Calculated properties

| Formula | System | Functional | Remark | Result |
|---|---|---|---|---|
| ZrO₂ (polar orthorhombic Pca2₁) doped with Bi on 18.8% of the cation sublattice and charge-balanced by vacancies on 4.69% of O sites | fully relaxed, one Zr₂₆Bi₆O₆₁ SQS, lowest unconstrained polarization switching pathway found for 32 f.u. | PBEsol | not checked against measurements; a more distorted form of the stress-free polar phase is lower | polarization switching barrier 57.3 meV per formula unit |
| wurtzite GaN with Ca on 12.5% of the cation sites and compensating vacancies on 4.17% of the N sites | stress-free, one quasi-random Ga42Ca6N46 cell, lowest unconstrained path found for polarization reversal in 48 formula units | HSE06 on r2SCAN+rVV10 geometries | not checked against measurements | polarization switching barrier 66.8 meV per formula unit |
| Nb-substituted orthorhombic Pca2_1 Hf₀.₅Zr₀.₅O₂ (Nb on 12.5% of cation sites) compensated by vacancies on 3.12% of cation sites | cell relaxed to zero stress, single Zr₁₄Hf₁₃Nb₄O₆₄ SQS, all units switched together via the tetragonal structure | r2SCAN+rVV10 | not checked against measurements; the tetragonal structure is no minimum here, so the path may pass by others | polarization switching barrier 57.0 meV per formula unit; energy offset of the reversed-polarization state from the starting state, without dopant migration 5.4 meV per formula unit; Ps = ΔP/2 along the c axis 55.2 μC cm⁻² |
| HfO₂ (polar orthorhombic Pca2₁) doped with Nd on 12.5% of the cation sublattice and charge-balanced by vacancies on 3.12% of O sites | fully relaxed, one Hf₂₈Nd₄O₆₂ SQS, lowest unconstrained polarization switching pathway found for 32 f.u. | r2SCAN | not checked against measurements; the polar phase is strongly distorted | polarization switching barrier 64.7 meV per formula unit |
| La,Y-codoped polar orthorhombic (Pca2_1) HfO₂ with La on 6.25% and Y on 6.25% of the cation sites and compensating vacancies on 3.12% of the O sites | cell relaxed to zero stress, single Hf₂₈La₂Y₂O₆₂ SQS, all units switched together via the tetragonal structure | PBEsol | not checked against measurements; includes an atom's hop to another site; the tetragonal structure is distorted | polarization switching barrier 23.8 meV per formula unit; energy offset of the reversed-polarization state from the starting state, without dopant migration 2.1 meV per formula unit; Ps = ΔP/2 along the c axis 37.4 μC cm⁻² |
| Sc-substituted wurtzite AlN (16.7% cation-site substitution) | uniform switching path through layered-hexagonal, (0001) film, ε_biax = 0%, one quasirandom Al₄₀Sc₈N₄₈ cell | r2SCAN+rVV10 | not checked against measurements | polarization switching barrier 330.3 meV per formula unit; energy offset of the reversed-polarization state from the starting state, without dopant migration 1.1 meV per formula unit |
| Y-substituted wurtzite Al₀.₈₃Sc₀.₁₇N (2.08% cation-site substitution) | fully relaxed, one Al₃₉Sc₈YN₄₈ SQS, uniform switching through the layered hexagonal (P6_3/mmc) structure | LDA | not checked against measurements | polarization switching barrier 112.7 meV per formula unit; energy offset of the reversed-polarization state from the starting state, without dopant migration 1.3 meV per formula unit |
| wurtzite Al0.83Sc0.17N with La on 2.08% of the cation sites | stress-free, one quasi-random Al39Sc8LaN48 cell, uniform polarization reversal through the layered hexagonal structure | r2SCAN+rVV10 | not checked against measurements | polarization switching barrier 172.3 meV per formula unit; energy offset of the reversed-polarization state from the starting state, without dopant migration 2.6 meV per formula unit; Ps = ΔP/2 along the c axis 123.0 μC cm⁻² |
| ZrO₂ (polar orthorhombic Pca2₁) doped with Y on 6.25% of the cation sublattice and charge-balanced by vacancies on 1.56% of O sites | (001) thin film, +1% epitaxial strain, one Zr₃₀Y₂O₆₃ SQS supercell, lowest unconstrained path found for ferroelectric switching of 32 f.u. | r2SCAN+rVV10 | not checked against measurements | polarization switching barrier 21.0 meV per formula unit |
| Mo-substituted orthorhombic Pca2_1 HfO₂ (Mo on 12.5% of cation sites) compensated by vacancies on 6.25% of cation sites | cell relaxed to zero stress, single Hf₂₆Mo₄O₆₄ SQS, all units switched together via the tetragonal structure | HSE06 on r2SCAN+rVV10 geometries | not checked against measurements; the tetragonal structure is distorted | polarization switching barrier 82.9 meV per formula unit |
| Sc-substituted wurtzite AlN (37.5% cation-site substitution) | fully relaxed, one Al₃₀Sc₁₈N₄₈ SQS, lowest unconstrained polarization switching pathway found for 48 f.u. | LDA | not checked against measurements; its saddle is one of uniform reversal | polarization switching barrier 23.7 meV per formula unit |
| B-substituted wurtzite GaN (8.33% cation-site substitution) | uniform switching path through layered-hexagonal, (0001) film, ε_biax = -1%, one quasirandom Ga₄₄B₄N₄₈ cell | HSE06 on r2SCAN+rVV10 geometries | not checked against measurements | polarization switching barrier 509.3 meV per formula unit |
| wurtzite GaN with Y on 8.33% of the cation sites | (0001) film at +1% biaxial strain, one quasi-random Ga44Y4N48 cell, uniform polarization reversal through the layered hexagonal structure | r2SCAN | not checked against measurements | polarization switching barrier 457.5 meV per formula unit; energy offset of the reversed-polarization state from the starting state, without dopant migration 0.3 meV per formula unit |
| wurtzite AlN with In on 33.3% of the cation sites | (0001) film at -2% biaxial strain, one quasi-random Al32In16N48 cell, uniform polarization reversal through the layered hexagonal structure | PBEsol | not checked against measurements | polarization switching barrier 624.1 meV per formula unit; energy offset of the reversed-polarization state from the starting state, without dopant migration -0.2 meV per formula unit; Ps = ΔP/2 along the c axis 134.9 μC cm⁻² |
| wurtzite Al0.75Sc0.25N with Si on 12.5% of the cation sites and compensating vacancies on 4.17% of the cation sites | stress-free, one quasi-random Al28Sc12Si6N48 cell, lowest unconstrained path found for polarization reversal in 48 formula units | HSE06 on r2SCAN+rVV10 geometries | not checked against measurements | polarization switching barrier 63.0 meV per formula unit |
| cation-codoped polar orthorhombic Hf₀.₅Zr₀.₅O₂ containing Al (12.5% of cation sites) and Ta (12.5% of cation sites) | zero stress, one Hf₁₂Zr₁₂Al₄Ta₄O₆₄ SQS supercell, coherent switching, oxygen moving across the cation planes, Pbcm pathway | HSE06 on r2SCAN+rVV10 geometries | not checked against measurements | polarization switching barrier 188.5 meV per formula unit |
| polar orthorhombic (Pca21) Hf0.5Zr0.5O2 with Al on 6.25% of the cation sites, compensating vacancies on 1.56% of the O sites and uncompensated vacancies on 1.56% of the O sites | stress-free, one quasi-random Hf15Zr15Al2O62 cell, lowest unconstrained path found for polarization reversal in 32 formula units | PBEsol | not checked against measurements; the saddle is unconfirmed; a path that begins at a vacancy wasn't tried | polarization switching barrier 58.9 meV per formula unit |
| Hf₀.₂₅Zr₀.₇₅O₂ (Pca2₁) doped with Ce at 6.25% of the cation sublattice | zero stress, single Zr₂₃Hf₇Ce₂O₆₄ SQS cell, homogeneous polarization switching with polar and spacer layers interchanged | r2SCAN | not checked against measurements; another path to the same state is lower | polarization switching barrier 68.1 meV per formula unit |
| polar orthorhombic (Pca21) Hf0.5Zr0.5O2 with Ga on 3.12% of the cation sites and Ta on 3.12% of the cation sites | stress-free, one quasi-random Hf15Zr15GaTaO64 cell, lowest unconstrained path found for polarization reversal in 32 formula units | LDA | not checked against measurements | polarization switching barrier 33.8 meV per formula unit |
| La,Sc-codoped polar orthorhombic (Pca2_1) HfO₂ with La on 3.12% and Sc on 3.12% of the cation sites and compensating vacancies on 1.56% of the O sites | cell relaxed to zero stress, single Hf₃₀LaScO₆₃ SQS, all units switched together via the tetragonal structure | LDA | not checked against measurements; the tetragonal structure is distorted | polarization switching barrier 63.4 meV per formula unit; energy offset of the reversed-polarization state from the starting state, without dopant migration 26.3 meV per formula unit; Ps = ΔP/2 along the c axis 51.8 μC cm⁻² |
| wurtzite Al₀.₆₇Sc₀.₃₃N with 2.08% Mg on the cation sublattice and 2.08% O on the anion sublattice | fully relaxed, one Al₃₁Sc₁₆MgN₄₇O SQS, uniform switching through the layered hexagonal (P6_3/mmc) structure | r2SCAN+rVV10 | not checked against measurements | polarization switching barrier 77.7 meV per formula unit; energy offset of the reversed-polarization state from the starting state, without dopant migration 4.8 meV per formula unit |
| polar orthorhombic (Pca21) Hf0.5Zr0.5O2 | (001) film at -3% biaxial strain, one quasi-random Hf16Zr16O64 cell, lowest unconstrained path found for polarization reversal in 32 formula units | HSE06 on r2SCAN+rVV10 geometries | not checked against measurements; the path passes a structure below both polar states | polarization switching barrier 28.7 meV per formula unit |
| polar orthorhombic (Pca21) ZrO2 with Sr on 3.12% of the cation sites and compensating vacancies on 1.56% of the O sites | (111) film at +1% biaxial strain, one quasi-random Zr31SrO63 cell, lowest unconstrained path found for polarization reversal in 32 formula units | r2SCAN+rVV10 | not checked against measurements | polarization switching barrier 24.4 meV per formula unit |
| HfO₂ (polar orthorhombic Pca2₁) doped with B on 6.25% of the cation sublattice and charge-balanced by vacancies on 1.56% of O sites | zero stress, one Hf₃₀B₂O₆₃ SQS supercell, coherent switching, oxygen moving across the cation planes, Pbcm pathway | r2SCAN+rVV10 | not checked against measurements | polarization switching barrier 216.9 meV per formula unit; energy offset of the reversed-polarization state from the starting state, without dopant migration 19.2 meV per formula unit; Ps = ΔP/2 along the c axis 72.7 μC cm⁻² |
| polar orthorhombic (Pca21) ZrO2 with Mg on 3.12% of the cation sites and compensating vacancies on 1.56% of the O sites | (001) film at -2% biaxial strain, one quasi-random Zr31MgO63 cell, uniform polarization reversal with the polar and spacer layers swapping roles | HSE06 on r2SCAN+rVV10 geometries | not checked against measurements | polarization switching barrier 44.2 meV per formula unit |
| polar orthorhombic (Pca21) ZrO2 with Al on 3.12% of the cation sites, Ga on 3.12% of the cation sites and compensating vacancies on 1.56% of the O sites | stress-free, one quasi-random Zr30AlGaO63 cell, uniform polarization reversal with oxygen crossing the cation planes, through Pbcm | HSE06 on r2SCAN+rVV10 geometries | not checked against measurements | polarization switching barrier 154.0 meV per formula unit |
| wurtzite AlN with Zn on 8.33% of the cation sites and Si on 8.33% of the cation sites | stress-free, one quasi-random Al40Zn4Si4N48 cell, uniform polarization reversal through the layered hexagonal structure | r2SCAN | not checked against measurements | polarization switching barrier 268.1 meV per formula unit; energy offset of the reversed-polarization state from the starting state, without dopant migration 0.7 meV per formula unit; Ps = ΔP/2 along the c axis 136.2 μC cm⁻² |
| cation-codoped polar orthorhombic HfO₂ containing In (3.12% of cation sites) and Nb (3.12% of cation sites) | fully relaxed, one Hf₃₀InNbO₆₄ SQS, lowest unconstrained polarization switching pathway found for 32 f.u. | PBEsol | not checked against measurements | polarization switching barrier 59.0 meV per formula unit |
| ZrO₂ (polar orthorhombic Pca2₁) doped with Zn on 6.25% of the cation sublattice and charge-balanced by vacancies on 3.12% of O sites | fully relaxed, one Zr₃₀Zn₂O₆₂ SQS, lowest unconstrained polarization switching pathway found for 32 f.u. | r2SCAN+rVV10 | not checked against measurements | polarization switching barrier 7.8 meV per formula unit |
| Pca2₁ ZrO₂ with 3.12% Sc on cation sites and 1.56% F on anion sites | cell relaxed to zero stress, single Zr₃₁ScO₆₃F SQS, all units switched together via the tetragonal structure | HSE06 on r2SCAN+rVV10 geometries | not checked against measurements | polarization switching barrier 43.4 meV per formula unit |
| Ga-substituted wurtzite Al₀.₇₅Sc₀.₂₅N (8.33% cation-site substitution) | (0001) thin film, -2% epitaxial strain, one Al₃₂Sc₁₂Ga₄N₄₈ SQS supercell, lowest unconstrained path found for ferroelectric switching of 48 f.u. | HSE06 on r2SCAN+rVV10 geometries | not checked against measurements | polarization switching barrier 79.8 meV per formula unit |
| wurtzite-structure AlN containing 16.7 at.% zinc and 8.33 at.% vanadium relative to total cations | fully relaxed, one Al₃₆Zn₈V₄N₄₈ SQS, lowest unconstrained polarization switching pathway found for 48 f.u. | HSE06 on r2SCAN+rVV10 geometries | not checked against measurements | polarization switching barrier 85.2 meV per formula unit |